Calculated properties

LuPt₂Si₂ (P4/nmm, No. 129), Sc-for-Lu substitution, site fraction 1/8
functional: DFT-r2SCAN
lattice parameter a: 4.091 Å
lattice constant c: 9.971 Å
average distance from the dopant site to its 16 nearest neighbors: 3.166 Å
ΔV/V (per-atom volumes): -0.358 %

Na₂CoSe₂ (Ibam, No. 72), Li-for-Co substitution, site fraction 1/6
functional: DFT-r2SCAN
remark: not the ground state
electronic density of states near the Fermi level (within about 0.4 eV): 0.325 states/eV per atom
spin polarization P close to the Fermi level: -40.75 %
M_tot per cell: 15.99 Bohr magnetons
largest local spin magnetic moment μ_spin: 2.447 Bohr magnetons

HfZr₃Nb₂V₂N₈ (P1, No. 1)
functional: DFT-r2SCAN
ρ: 8.002 g cm⁻³
mean distance to the closest neighbouring atom: 2.125 Å
lattice parameter a: 5.402 Å
lattice parameter b: 6.278 Å
lattice constant c: 6.372 Å
mean Hf–neighbor distance (6 nearest neighbors): 2.209 Å

TaMo₄Si₃ (C2/c, No. 15), neutral Ta vacancy, 32-atom supercell
functional: DFT-r2SCAN
mean radial displacement of the defect's first coordination shell (positive outward): -0.201 Å
maximum host-atom displacement: 0.278 Å